First-principles data

crystal	symmetry	method	refractive index at 24° from [001] at a wavelength of 589 nm	real part of the refractive index for E ∥ b at 589 nm	refractive index n at 29° from [100] (λ = 589 nm)
BaPb$_2$GeCl$_8$	P2/m, no. 10	r2SCAN+rVV10 shifted to the HSE06 gap	2.09	2.13	2.14